Calculated properties

## trigonal Al₂Ga₂ScLa(10-10) [#164], outermost layer a half-occupied layer of LaSc, subsurface GaAl
DFT (r2SCAN) results
mean of the two principal surface stresses (tension positive): 0.9 N/m

## Cu2ZnSn0.875Ge0.125S4 [I-4], random alloy
hybrid DFT (HSE06) results
gap from the valence-band maximum to the conduction-band edge at zone-boundary k = (0.5, 0.5, 0): 1.75 eV

## DyPdGa2 [Cmcm], (001) surface, ending in Ga over DyPd
DFT (r2SCAN) results
mean of the two principal surface stresses (tension positive): 1.1 N/m

## tetragonal iron trigallide(0 0 1) [#136], outermost layer a half-occupied layer of Ga, subsurface Ga and, on the other side, outermost layer a half-occupied layer of Ga, subsurface FeGa
DFT (r2SCAN) results
avg. surface energy γs: 1.65 J m⁻²
mean direction-averaged surface stress (tensile positive): 1.7 N/m